Simulation summary

Crystal & Symmetry & System & Theory & Remark & Highest phonon wavenumber at q = 0 (without LO–TO splitting) [cm⁻¹] \\
\hline
La2HfZrO7 & Cm & at 15 GPa & PBEsol & without LO-TO splitting & 695 \\
ScGa$_4$AlP$_6$ & P3m1 & - & r2SCAN & without LO-TO splitting & 454 \\